Computed values

GaS monolayer, free-standing, with one top-side S point vacancy and one Re atom | RPBE on r2SCAN+rVV10 geometries (remark: not checked against measurements; the top is a crossing of two electronic states; the highest hop lies on one face, not in the crossing; leaving the opening costs more) | energy barrier for passing through the monolayer from its lowest-energy site: 5.61 eV
Mo adatom on free-standing 1H-WS2 monolayer with a WS_6 vacancy, one W removed with all six nearest S | HSE06+rVV10 on r2SCAN+rVV10 geometries (remark: not checked against measurements; the empty opening is metastable; assumes that the spin changes freely; leaving the opening costs more) | energy barrier for passing through the monolayer from its lowest-energy site: 0.63 eV
one V atom on suspended single-layer 1H-MoSe2 with a vacancy cluster of one Mo plus its six nearest-neighbour Se atoms | RPBE on r2SCAN+rVV10 geometries (remark: not checked against measurements; the top is a crossing of two electronic states; the empty opening is metastable; leaving the opening costs more) | energy barrier for passing through the monolayer from its lowest-energy site: 0.79 eV
one niobium atom on free-standing monolayer 1H-MoTe2 with oxygen in place of one tellurium of the upper face | RPBE on r2SCAN+rVV10 geometries (remark: not checked against measurements; the top is a crossing of two electronic states; assumes that the spin changes freely) | energy barrier for passing through the monolayer from its lowest-energy site: 3.73 eV